Computed values

Compound, Case, Theory, Remark, Change in adsorption energy relative to the clean surface (positive = weaker binding) [eV]
Mo(CH2CHCH2)Cp(CO)2 adsorbed on Mo(110) precovered with 4.6 O per nm², simulation cell of 1.75 nm² in the surface plane, RPBE//rev-vdW-DF2, the same calculation in rev-vdW-DF2 missed its lab check on clean surfaces; it may split as it lands, 0.75
"Si₂H₆ adsorbed on the Cp-precovered, Ni/Si-terminated NiSi(111) surface (1.9 Cp/nm²)", simulation cell of 1.54 nm² in the surface plane, RPBE//rev-vdW-DF2, the same calculation in rev-vdW-DF2 missed its lab check on clean surfaces; an adsorbed state may be short-lived; the clean surface's cell may differ in width; it binds differently on the clean surface, -0.13